We ran r2SCAN on tau-manganese aluminum in P4/mmm, No. 123 and found that its √⟨v_F²⟩ is 5.04 10⁵ m/s, its plasma frequency along the a axis is 3.30 eV, its Drude plasma frequency for E ∥ b is 3.30 eV and its intraband plasma frequency for c-axis polarisation is 5.44 eV.